First-principles data

According to r2SCAN+rVV10, a shorted capacitor of polar (Pca21) Hf0.5Zr0.5O2 (111) between Ru(0001) electrodes (6 cation planes thick, ordered alloy, hcp Ru strained to fit the film, abrupt single-domain model, polarization counted from cubic fluorite, with 1/2 O added and 1/2 H added for each outermost cation at its top interface, polarized away from the top interface) (remark: not checked against measurements) has an out-of-plane polarization at the film center normalized to the bulk value of 89 %.

At the scalar-relativistic r2SCAN level, the Sr + Te system (two neutral atoms in free space) (head-on approach along the lowest potential curve found, at the stated c.m. energy) (remark: not checked against measurements) shows a classical turning point at 1000 eV of 0.699 Å and a classical turning point at 3000 eV of 0.4915 Å.

At the PBEsol + defect scattering theory level, Cr on Cu's site in CuAl2 (I4/mcm) (remark: not checked against measurements; it's magnetic in only some functionals) shows an orientationally averaged specific residual resistivity (dilute limit) of 12.5 μΩ cm per at.%.

At the rev-vdW-DF2 level, the decomposition of surface-bound MoF2 to surface-bound MoF and F on Mo(110) with 10.7 coadsorbed C atoms per nm² (supercell area of 1.12 nm²) (remark: this method missed its lab check on clean surfaces' barriers; the surface itself rearranges; the layer rearranges into a higher form than its reference, and a lower one may exist; the layer has a lower arrangement that the search missed; may include a further rebuilding of the surface; the saddle is mainly another motion than the bond's breaking) shows an Ea from the adsorbed reactant of 0.59 eV.

According to vdW-DF2, SiCl2 adsorbed on the Ir(111)(2×2)-O surface with O in fcc hollows at 1/4 ML (undissociated, 0.98 molecules/nm²) (remark: not checked against measurements; a bond of the surface opens) has an adsorption energy (negative if bound) of -2.82 eV.

At the r2SCAN+rVV10 level, the band of the antisymmetric N-H stretch of weakly hydrogen-bonded NH2 bonded to Si (7 modes per cell) at the reacting site before the step N-H* + MoF6 → N-MoF5* + HF on β-Si3N4(0001) with 6.0 NH2 and 6.0 NH per nm² (1.5 nm² cell) (remark: not checked against measurements) shows an integrated IR absorption intensity per cell, polarised along the surface normal of 26 km/mol.

At the DD-r2SCAN level, an Ir_Si center in alpha-quartz silicon dioxide (total magnetic moment 3 μB for q = 0 and 2 μB for q = -1, metastable configuration at q = -1) (remark: such values missed their lab check) shows a classical (Franck-Condon) emission energy for radiative electron capture at charge 0 of 3.63 eV, a vertical absorption energy for exciting an electron from the defect at charge -1 to the conduction band of 5.78 eV, a vertical emission energy for recombination of a valence band hole with the defect in charge state -1 of 4.80 eV and a vertical valence-band-to-defect transition energy, initial charge 0 of 6.95 eV.

According to r2SCAN+rVV10 on rescaled PBEsol geometries, the A-type step on the (111) surface of nickel disilicide (NiSi2) (fluorite structure, unreconstructed, terraces terminated by a complete Si-Ni-Si trilayer, single-layer step, from vicinal (113) with terrace width 5.5 Å, third most stable edge termination in PBEsol at mid-range chemical potentials, lowest-coordinated atom 4-fold Ni, Si deficit of 1 per period relative to bulk plus terraces) (remark: such dipoles came out smaller than the few measured ones) has a dipole moment per step-edge period μ_step (positive for a work function decrease) of 0.097 D.

At the r²SCAN level, a Zn atom (neighbours O at 1.90, 2.00 and 2.04 Å; H at 1.66 Å; nearest metal Ga at 2.80 Å; 1.66 Å from the defect) at an O vacancy holding one H (charge -1; as H on metal; the missing O was bonded to 1 In and 3 Zn; nearest metals In at 1.6 Å, In at 1.8 Å, Zn at 2.0 Å, Zn at 3.6 Å and In at 3.9 Å) in a-InGaZnO4 (cooling rate 270 K/ps) (remark: not checked against measurements; a learned potential made the glass; metals trap two of the electrons, and in HSE06 such forms are almost never as stable as charge +1; includes a lasting rearrangement of the glass; without the cell's charged background, about 0.2 eV higher per unit of positive charge; with the core hole its sign may differ) shows a Zn 1s binding energy shift in the initial-state approximation, relative to the Zn mean in the pristine film of 0.79 eV and an initial-state Zn 1s core-level binding energy shift relative to the same atom in the defect-free structure of 0.54 eV.

At the optB88-vdW//rev-vdW-DF2 level, the reaction Co(tmeda)* → Co(CH3N(CH2)CH2CH2N(CH3)CH3)* + H* on Co/Si-terminated CoSi(100) (tmeda: tetramethylethylenediamine) (remark: this method puts whole depositions too far uphill) shows a ΔEr (each adsorbed species calculated separately) of -0.14 eV.

According to transition-state theory on HSE06-D3(BJ)//r2SCAN+rVV10, the reaction [C4H9S]* + Ru(tmm)(CO)3 → [C4H9S]Ru(tmm)(CO)2* + CO (Ru(tmm)(CO)3 = tricarbonyl(trimethylenemethane)ruthenium) at a full inhibitor layer of butanethiol (bound by BuSH + OH* → C4H9S* + H2O; 3.1 per nm²) on amorphous Ta2O5 surface bearing 4.7 OH groups per nm² (1.27 nm² supercell, gas pressure 10 Pa) (remark: not checked against measurements; an unconfirmed saddle; one patch of a glass that a learned potential made; the slab has a lower form; with estimated vibrations) has a log10 of the net turnover frequency in s⁻¹ at 150 °C, neglecting competing reactions of -16.7, a log10 of the net turnover frequency in s⁻¹ at 250 °C, neglecting competing reactions of -13.7 and a log10 of the net turnover frequency in s⁻¹ at 350 °C, neglecting competing reactions of -11.6.

At the scalar-relativistic r2SCAN level, the Co + Pt system (two neutral atoms in free space) (lowest-energy electronic solution found, classical scattering integral over the repulsive part of the pair potential, energy as ECM) (remark: not checked against measurements) shows an elastic momentum-transfer cross section Qm at 100 eV of 4.17 Å², an elastic momentum-transfer cross section Qm at 300 eV of 2.73 Å², an elastic momentum-transfer cross section Qm at 1000 eV of 1.59 Å² and an elastic momentum-transfer cross section Qm at 3000 eV of 0.897 Å².